Calculated properties

polar orthorhombic (Pca21) HfO2 with In on 6.25% of the cation sites and compensating vacancies on 1.56% of the O sites, (001) film at +2% biaxial strain, one quasi-random Hf30In2O63 cell, single domain, axis 1 the long one and 3 along the polarization as counted from fluorite; DFT (LDA) (remark: not checked against measurements); elastic constant C44 85 GPa; elastic constant C55 78 GPa; elastic constant C66 109 GPa
bare Si(100), with buckled dimers (p(2×2)), band of the skeletal bend at N bonded to two C, Hf and Si (mixed with the skeletal bend at Si bonded to N and three Si; Hf-N stretch of N bonded to two C, Hf and Si; one mode per cell) at the reacting site after the step Hf(NEtMe)4 → Hf(NEtMe)3* + NEtMe*, 1.2 nm² cell; DFT-PBEsol (remark: not checked against measurements; the product may have lower forms); infrared intensity (per cell, field normal to the surface) 0.1 km/mol
an extra Ru atom in amorphous silicon oxycarbide with 9% C and no H, charge -1, Fermi level at mid-gap, mean over cells' lowest sites; DFT-r2SCAN (remark: not checked against measurements; the glass is a bond-switching model); solution energy (against bulk Ru) 4.26 eV; solution energy (against a free Ru atom) -2.02 eV
slab model of the orthorhombic Pca21 Hf0.5Zr0.5O2 (011) surface (free-standing, 8 cation layers), [001] polar axis, Hf and Zr on alternating atomic planes, HCl adsorbed on both surfaces at 3 per 37 Å² each; r2SCAN+rVV10 (remark: not checked against measurements; it may have no barrier to the lower form; only metastable); mean bond length of OH bound to 3 cations (at the polarization's negative face) 2.27 Å; mean Bader charge of OH bound to 3 cations (at the polarization's negative face) -0.71 e
the gas-phase dissociative ionization e⁻ + Ru(EtCp)Et(CO)2 → Ru(EtCp)(CO)2 + C2H5⁺ + 2 e⁻; r2SCAN-D4//ωB97X-D3(BJ) (remark: not checked against measurements); thermochemical threshold energy at 0 K 10.30 eV
CoSi2(111) (bare, Si-Co-Si termination), C atom (bonded to 4 Si of the surface) of reacted CF (split into C (on Si) and F (on Si)), adsorbed at a surface density of 0.91 × 10¹⁴ per cm²; r2SCAN ΔSCF on r2SCAN+rVV10 geometries (remark: its lab check passed, but had no case like this; other products may be lower); core-level C 1s binding energy (from the Fermi level, calibrated to one measured line) 282.57 eV
the reaction SiH2I2* → SiHI2* + H* on Ni/Si-terminated NiSi(111) precovered with 2.6 Si per nm², 1.16 nm² cell; harmonic transition-state theory on r2SCAN+rVV10//rev-vdW-DF2 (remark: the same calculation in rev-vdW-DF2 missed its lab check on clean surfaces' barriers; DFT didn't follow the whole path); log10 of the forward rate constant in s⁻¹ (200 °C) 8.1; log10 of the forward rate constant in s⁻¹ (300 °C) 8.8; log10 of the forward rate constant in s⁻¹ (400 °C) 9.2; log10 of the backward rate constant in s⁻¹ (300 °C, per site at unit coverages) 1.4; log10 of the reaction probability per collision from the gas (300 °C) -3.1
zinc-blende SiGe (space group F-43m), Cr on Si's site, an ordered alloy, net spin 2 μB at charge 0 and 3 μB at charge -1; DFT-HSE06 (remark: may be a broken-symmetry spin state; such values missed their lab check); relaxation energy (charge 0, from the geometry of charge -1) 0.14 eV; Huang Rhys factor (charge 0, from the geometry of charge -1) 12; effective phonon energy (charge 0, along the 0/-1 configuration coordinate) 12 meV; relaxation energy (charge -1, from the geometry of charge 0) 0.13 eV; Huang Rhys factor (charge -1, from the geometry of charge 0) 11; effective phonon energy (charge -1, along the 0/-1 configuration coordinate) 11 meV
Al1 Ru1 (space group Pm-3m), free-standing (111) slab, 1.12 nm thick,, ordered array of 6.5 chlorine adatoms per nm² on the upper face of 13 atomic layers ending in aluminum on both sides; RPBE on rescaled r2SCAN geometries (remark: this method missed its lab check on elements' work functions); work function (mean of the top and bottom faces) 4.68 eV
clean TiN(100) vs. a-SiO2 with 4.1 OH/nm², initial uptake of MoCl5 after the inhibitor aniline (100 Pa; a layer with a one-molecule gap in each cell wherever it stays), precursor gas at 10 Pa; transition-state theory on optB88-vdW//r2SCAN+rVV10 (no better than guessing on published processes) (remark: r2SCAN+rVV10 missed its lab check on sticking probabilities; first steps on ideal surfaces, not a film's selectivity; one patch of a glass that a learned potential made; the slab has a lower form; this approach missed its lab check on selectivity; uptake on SiO2 may be too low; uptake on TiN(100) is rough); log10 of the uptake rate on TiN(100) over that on SiO2 (250 °C) 0.0; log10 of the uptake rate on TiN(100) over that on SiO2 (400 °C) 0.4; log10 of the uptake rate on TiN(100) over that on SiO2 (550 °C) 1.0
the reaction HF* + O* → OH* + F* on Al-terminated θ-CuAl2(001); rev-vdW-DF2; F-H distance in the transition state (breaking bond) 0.99 Å; H-O distance in the transition state (forming bond) 1.56 Å; magnitude of the transition state's imaginary frequency (rigid slab) 88 cm-1; net Bader charge on the adsorbate in the transition state -1.75 e; zero-point correction to the forward barrier 0.04 eV
L12 NbZn3 (space group Pm-3m), r2SCAN-relaxed structure; DFT-r2SCAN; ballistic conductance per area (across the (001) plane) 0.491 ×10¹⁵ S/m²; ballistic conductance per area (across the (110) plane) 0.504 ×10¹⁵ S/m²; ballistic conductance per area (across the (111) plane) 0.479 ×10¹⁵ S/m²
amorphous In-Ga-Zn oxide (In:Ga:Zn = 5:1:6), Zn atom (bonded to 4 O; 3.49 Å from the defect) at an O vacancy holding one H (charge +1; as H on metal; the missing O was bonded to 3 In; nearest metals In at 2.1 Å, In at 2.3 Å, In at 2.6 Å, In at 2.9 Å and In at 3.3 Å); DFT-r2SCAN (remark: not checked against measurements; a learned potential made the glass; without the cell's charged background, about 0.2 eV higher per unit of positive charge; with the core hole its sign may differ); initial-state Zn 1s binding-energy shift (relative to its element's mean in the defect-free film) -0.54 eV; initial-state Zn 1s binding-energy shift (relative to the same atom without the defect) 0.00 eV
beta-Ga2O3, lanthanum at the gallium position, oct. Ga site, charge state 0; DFT-HSE06; distance from La to O (the nearest O) 2.23 Å; stretching force constant between La and O (the nearest O) 9.0 eV/Å²; distance from La to O (the 2nd to 3rd nearest O) 2.25 Å; stretching force constant between La and O (the 2nd to 3rd nearest O) 8.5 eV/Å²; distance from La to O (the 4th to 5th nearest O) 2.42 Å; stretching force constant between La and O (the 4th to 5th nearest O) 4.0 eV/Å²
gas-phase ion-pair formation e⁻ + LaH(OMe)2 → LaH(OMe)⁺ + OCH3⁻ + e⁻; CCSD(T)//ωB97X-D3(BJ) (remark: not checked against measurements); thermochemical threshold energy at 0 K 8.43 eV
clean Ru(0001) surface, reaction Ru(EtCp)2 → C14H17Ru* + H* (by C-H scission; Ru(EtCp)2 = bis(ethylcyclopentadienyl)ruthenium) at a full inhibitor layer of hexamethyldisilazane (bound by SiMe3(NHSiMe3) → Si2C6H18N* + ½ H2; 1.9 per nm²), 1.57 nm² periodic slab, gas held at 10 Pa; transition-state theory on r2SCAN+rVV10 (remark: not checked against measurements; assumes that the H is carried off; with estimated vibrations); log10 of the net rate per site in s⁻¹, ignoring competing reactions (150 °C) -0.6; log10 of the net rate per site in s⁻¹, ignoring competing reactions (250 °C) -0.8; log10 of the net rate per site in s⁻¹, ignoring competing reactions (350 °C) -0.9
MoF5 adsorbed on Si-terminated tetragonal MoSi2(112) precovered with 7.3 H per nm², 1.24 nm² cell; optB88-vdW//rev-vdW-DF2 (remark: the same calculation in rev-vdW-DF2 missed its lab check on clean surfaces; the surface itself rearranges; the layer rearranges into a higher form than its reference, and a lower one may exist); adsorption energy (negative if bound) -2.36 eV; change in adsorption energy from the clean surface (positive if weaker) 0.51 eV
2H-WSe2 (P63/mmc) with Nb on 2% of the W sites (3.2×10²⁰ cm⁻³), bulk layered crystal, periodic array of neutral dopants, at the undoped r2SCAN+rVV10 lattice, no spin-orbit coupling; TASK on r2SCAN+rVV10 geometries (remark: not checked against measurements); energy of the conduction valley at 0.25 of the way from K to H relative to the band edge (undoped host) 0.186 eV; change on doping in the energy of the conduction valley at 0.25 of the way from K to H relative to the band edge 0.001 eV; depth of the valence valley at K below the valence band edge (undoped host) 0.222 eV; change on doping in the depth of the valence valley at K below the valence band edge -0.022 eV
Al4 Ca1 (space group I4/mmm), antisite aluminum on the calcium sublattice; PBEsol + defect scattering theory (remark: not checked against measurements); residual resistivity in the dilute limit (averaged over directions) 8.56 μΩ cm per at.%
gas-phase reaction As(CF3)Cl2 → AsCl2 + CF3; a collision-limit estimate on r2SCAN-D4//PBE0-D3(BJ) (remark: not checked against measurements); log10 of an upper bound on the high-pressure rate constant in s⁻¹ (200 °C) -4.8; log10 of an upper bound on the high-pressure rate constant in s⁻¹ (300 °C) -0.6; log10 of an upper bound on the high-pressure rate constant in s⁻¹ (400 °C) 2.3
β-Si3N4(0001) with 6.0 OH and 6.0 NH per nm², carrying the product of Ru(dmbd)(CO)3 → Ru(dmbd)(CO)2* + CO, reaction Ru(dmbd)(CO)2* + H2 → Ru(dmbd)(CO)2(H2) (which leaves the surface), 1.50 nm² periodic slab, gas held at 10 Pa; transition-state theory on r2SCAN+rVV10 (remark: not checked against measurements; the saddle may be that of another motion; the slab has a lower form); log10 of the net rate per site in s⁻¹, ignoring competing reactions (150 °C) -0.9; log10 of the net rate per site in s⁻¹, ignoring competing reactions (250 °C) 0.1; log10 of the net rate per site in s⁻¹, ignoring competing reactions (350 °C) 0.9; log10 of the net rate per site in s⁻¹, ignoring competing reactions (450 °C) 1.4
gas-phase dissociative ionization e⁻ + dmamp → CH2NMe2 + Me2CO⁺ + 2 e⁻, parent molecule: 1-dimethylamino-2-methyl-2-propoxyl radical; PBE0-D3(BJ)//ωB97X-D3(BJ) (remark: not checked against measurements); thermochemical threshold energy at 0 K 9.25 eV
Si2Cl6 on clean Mo(110), coverage 0.89 per nm², reacted: split into 2 × SiCl (on Mo) and 4 × Cl (on Mo), 1 Si-Si and 4 Si-Cl bonds opened; r2SCAN+rVV10 (remark: this method missed its lab check; other products may be lower); reactive adsorption energy from the gas (negative if exothermic) -9.18 eV
reaction Hf(HN(CH3)2)N* → HfN* + HN(CH3)2* on Hf/N-terminated HfN(100); harmonic transition-state theory on RPBE//rev-vdW-DF2 (remark: the program warned about an electronic state); log10 of the forward rate constant in s⁻¹ (200 °C) 0.9; log10 of the forward rate constant in s⁻¹ (300 °C) 2.9; log10 of the forward rate constant in s⁻¹ (400 °C) 4.3; log10 of the backward rate constant in s⁻¹ (300 °C, per site at unit coverages) 7.6